Compound  Case  Functional  Remark  Result
one Ti atom on free-standing pristine monolayer 1H-WSe2, at 2% biaxial tension  -  r²SCAN+rVV10  not checked against measurements; assumes that the spin changes freely; at its deepest site the atom has taken the place of one W, which it pushed off  barrier to pass through the sheet from its deepest site 1.73 eV
reactant complex of the gas-phase ligand exchange SiF4 + Si(CH3)3(N(CH3)2) → SiF3N(CH3)2 + SiF(CH3)3  2S+1 = 1  r²SCAN-D4//ωB97X-D3(BJ)  not checked against measurements  enthalpy at 298 K relative to the separated reactants -33.0 kJ/mol